Calculated properties

| Compound | Symmetry | Case | Theory | Remark | Result |
|---|---|---|---|---|---|
| As3 Ge1 Rh1 Si2 | P1 | - | r2SCAN+rVV10 | - | lowest optical phonon frequency ω_opt(Γ) 124 cm-1; highest Γ-point phonon frequency including LO–TO splitting 436 cm-1 |
| molybdenum sulfoselenide | P3m1 | - | vdW-DF3-opt2 | - | ΔE_f -0.58 eV/atom |
| Sr1 Zn5 | P6/mmm | - | r2SCAN+rVV10 | - | solar absorptance of a flat surface 32 %; localised surface plasmon Q factor (−ε_1/ε_2) for 633 nm light 0.20; R(633 nm) 60 %; T_vis (daylight, 10 nm thick film) 17 %; reflectance contrast between polarisations at 633 nm 8 points |
| Cs3CdI4Cl | I4/mcm | - | r2SCAN+rVV10 | - | D_calc 4.42 g/cm3; decomposition energy (negative if stable) 42 meV atom⁻¹; cohesive energy 2.74 eV/atom |
| antiperovskite Nd₃InC | - | - | r2SCAN | 4f moments left out | magnetic moment per atom 0.00 μ_B/atom |
| Br2 Mg1 Se1 Sn1 | Cmcm | - | r2SCAN+rVV10 | - | magnetic moment per atom 0.00 μ_B/atom |
| Ir2 Li1 Ti1 | Cmcm | - | r2SCAN | - | magnetic moment per atom 0.00 μ_B/atom |
| Mg1 O4 Te1 | P2/c | - | r2SCAN+rVV10 | - | D_calc 5.48 g/cm3; decomposition energy (negative if stable) -56 meV atom⁻¹; cohesive energy 4.46 eV/atom |
| aluminium oxide hydroxide | R3m | - | r2SCAN+D4 | - | polar well depth 9.9 meV atom⁻¹; energy barrier for polarization reversal 9.9 meV atom⁻¹ |
| Cs1 O9 Os3 | P6/mmm | wavelength: 633, thickness: 10 | r2SCAN | - | plasma energy (minimum over polarisation directions) 4.37 eV; spectral width of the transparent region above the lowest plasmon frequency 0.37 eV; R(633 nm) 88 %; localised surface plasmon Q factor (−ε_1/ε_2) for 633 nm light 6.62; color coordinate L* 73; color coordinate a* 46 |
| In2 Mg2 Sr1 | I4/mmm | - | r2SCAN+rVV10, for the best-conducting or the mean polarisation | - | first plasmon energy E_p (best-conducting or mean polarisation) 10.94 eV |
| yttrium indate | R3c | - | r2SCAN | - | optical dielectric constant 4.11; lowest optical phonon frequency ω_opt(Γ) 142 cm-1; highest Γ-point phonon frequency including LO–TO splitting 615 cm-1 |
| Hf1 O6 Rb2 Sb2 | R3̄m | - | HSE06 | - | magnetic moment per atom 0.00 μ_B/atom |
| Ru1 Sb2 Zr6 | P6̄2m | - | r2SCAN | - | mean atomic volume 21.8 Å³/atom |
| Y2MgTe2Br4 | C2/m | - | r2SCAN | - | computed E_g (direct) 2.07 eV |
| As1 Lu2 N3 O4 | P1̄ | - | r2SCAN+rVV10 | - | D_calc 6.41 g/cm3; decomposition energy (negative if stable) 145 meV atom⁻¹; cohesive energy 5.87 eV/atom |